Calculated properties

formula; space group; system; theory; remark; result
bare monoclinic ZrO2(-111); -; "C atom (in C4H9S; bonded to 2 H, C and S) of reacted BuSH (split into C4H9S (on Zr) and H (on O)), coverage 0.75 per nm²"; HSE06 ΔSCF on r2SCAN+rVV10 geometries; "not checked against measurements; other products may be lower"; core-level C 1s binding-energy shift (relative to C bonded to 2 H, C and S in gaseous BuSH) -1.33 eV
SiO2 on the polar faces of 4H-SiC; -; "C atom (bonded to 3 Si at 1.79 to 1.80 Å; 2.4 Å from the defect's centre; 1.0 Å into the 4H-SiC from the interface at the Si face (0001) of 4H-SiC) at a Si vacancy with added 2 H (charge -1; spin moment 1 μB; 3.4 Å into the 4H-SiC from the interface at the Si face (0001) of 4H-SiC) in a stack"; HSE06 ΔSCF; "atoms' shifts narrowly missed their lab check; one small model of the interface; the mean of any spin-split line"; ΔEB(C 1s) relative to the same atom in the defect-free system -2.21 eV
pristine Al(111); -; "C atom (in CO; bonded to O, and to Al of the surface) of the adsorbed product of the step Ni(CO)4 → Ni(CO)3* + CO*, at a coverage of 0.91/nm²"; r2SCAN ΔSCF on r2SCAN+rVV10 geometries; "not checked against measurements; the product may have lower forms"; "C 1s BE shift (adsorbate-free surface WF added, ref. C bound to O and Ni in Ni(CO)₄ gas) -4.20 eV; initial-state part of the C 1s shift (relative to C bonded to O and Ni in gaseous Ni(CO)4, after adding the adsorbate-free surface's work function) -0.21 eV; final-state (screening) part of the C 1s shift (relative to C bonded to O and Ni in gaseous Ni(CO)4, after adding the adsorbate-free surface's work function) -3.99 eV"
F/a-Al₂O₃ at 7.2 F atoms nm⁻²; -; "C atom (bonded to 3 H and C; one of 2 alike) of intact adsorbed acetylacetone (enol), at a coverage of 0.90/nm²"; HSE06 ΔSCF on r2SCAN+rVV10 geometries; "not checked against measurements; one small patch, and a learned potential made the glass; the surface is metastable, as it has a lower form"; C 1s core-level shift relative to C bonded to 3 H and C in gas-phase Hacac, averaged over 2 such atoms 0.57 eV
β-Si₃N₄ (0001) surface without adsorbates; -; "C atom (bonded to 3 H and N; C-N 1.49 Å) of intact adsorbed Zr(NEtMe)4, at a coverage of 0.67/nm²"; r2SCAN ΔSCF on r2SCAN+rVV10 geometries; "not checked against measurements; the surface is metastable, as it has a lower form; partly dissociated, with a bond stretched by over 18%"; "C 1s core-level binding-energy shift relative to C bonded to 3 H and N in gaseous Zr(NEtMe)4, averaged over 4 such atoms -0.32 eV; initial-state part of the C 1s shift (relative to C bonded to 3 H and N in gaseous Zr(NEtMe)4, a mean over 4 such atoms) 0.73 eV; final-state (screening) part of the C 1s shift (relative to C bonded to 3 H and N in gaseous Zr(NEtMe)4, a mean over 4 such atoms) -1.05 eV"
amorphous SiO2 with 4.1 OH per nm²; -; "C atom (in C7H6O; bonded to H and 2 C; one of 5 alike) of reacted benzaldehyde (inserted into a surface Si-O bond), coverage 0.69 per nm²"; r2SCAN ΔSCF on r2SCAN+rVV10 geometries; "not checked against measurements; one small patch, and a learned potential made the glass; the surface is metastable, as it has a lower form; other products may be lower"; "core-level C 1s binding-energy shift (relative to C bonded to H and 2 C in gaseous benzaldehyde, a mean over 5 such atoms) -0.57 eV; initial-state part of the C 1s shift (relative to C bonded to H and 2 C in gaseous benzaldehyde, a mean over 5 such atoms) 0.07 eV; final-state (screening) part of the C 1s shift (relative to C bonded to H and 2 C in gaseous benzaldehyde, a mean over 5 such atoms) -0.64 eV"
pristine Ni(111); -; "C atom (in C2H6N; bonded to 3 H and N; one of 2 alike) of the adsorbed product of the step Ti(NMe2)4 → Ti(NMe2)3* + NMe2*, at a coverage of 1.20/nm²"; RPBE ΔSCF on r2SCAN+rVV10 geometries; "not checked against measurements; the product may have lower forms"; core-level C 1s binding-energy shift (relative to C bonded to 3 H and N in gaseous Ti(NMe2)4, a mean over 8 such atoms, after adding the adsorbate-free surface's work function) -0.83 eV
pristine Co(0001); -; "C atom (bonded to 3 H and C; one of 2 alike) of intact adsorbed acetylacetone (enol), at a coverage of 1.19/nm²"; r2SCAN ΔSCF on r2SCAN+rVV10 geometries; not checked against measurements; "core-level C 1s binding-energy shift (relative to C bonded to 3 H and C in gaseous Hacac, a mean over 2 such atoms, after adding the adsorbate-free surface's work function) -1.43 eV; initial-state part of the C 1s shift (relative to C bonded to 3 H and C in gaseous Hacac, a mean over 2 such atoms, after adding the adsorbate-free surface's work function) 0.97 eV; final-state (screening) part of the C 1s shift (relative to C bonded to 3 H and C in gaseous Hacac, a mean over 2 such atoms, after adding the adsorbate-free surface's work function) -2.40 eV"
pristine Ru(0001); -; "C atom (bonded to 3 H and C; one of 4 alike) of intact adsorbed Zr(NEtMe)4, at a coverage of 0.63/nm²"; r2SCAN ΔSCF on r2SCAN+rVV10 geometries; not checked against measurements; "core-level C 1s binding-energy shift (relative to C bonded to 3 H and C in gaseous Zr(NEtMe)4, after adding the adsorbate-free surface's work function) -0.32 eV; initial-state part of the C 1s shift (relative to C bonded to 3 H and C in gaseous Zr(NEtMe)4, after adding the adsorbate-free surface's work function) 1.92 eV; final-state (screening) part of the C 1s shift (relative to C bonded to 3 H and C in gaseous Zr(NEtMe)4, after adding the adsorbate-free surface's work function) -2.24 eV"
4H-carborundum; P6₃mc; F–Ti defect pair (F_C–Ti_Si), 4H polytype, charge +3, on the C site with 4 Si at 1.88 to 1.90 Å and the Si site with 4 C at 1.88 to 1.89 Å, atom: C with 3 Si at 1.88 to 1.89 Å and 1 Ti at 1.96 Å, 2.0 Å from the defect; PBEsol ΔSCF on r2SCAN geometries; such values missed their lab check; "C 1s binding energy shift with respect to the corresponding site in the pristine bulk 0.82 eV; C 1s core-level binding energy shift relative to the average over C sites in the perfect crystal 0.80 eV"
fluorinated monoclinic HfO2(001), with 7.6 bridging F per nm²; -; "C atom (in C5HF6O2; bonded to H and 2 C) of reacted hexafluoroacetylacetone (enol) (split into C5HF6O2 (on Hf) and H (on O)), coverage 0.95 per nm²"; HSE06 ΔSCF on r2SCAN+rVV10 geometries; "not checked against measurements; one of several forms of this termination; the surface is metastable, as it has a lower form; other products may be lower"; C 1s core-level shift relative to C bonded to H and 2 C in gas-phase Hhfac -1.10 eV
bare θ-TaN(0001), ending in Ta; -; "C atom (in C4H12NSi; bonded to 3 H and Si) of reacted SiMe3(NMe2) (split into C4H12NSi (on Ta), CH2 (on Ta) and H (on Ta)), at a coverage of 1.12/nm²"; RPBE ΔSCF on r2SCAN+rVV10 geometries; "not checked against measurements; the surface is metastable, as it has a lower form; other products may be lower"; core-level C 1s binding-energy shift (relative to C bonded to 3 H and Si in gaseous SiMe3(NMe2), after adding the adsorbate-free surface's work function) -0.67 eV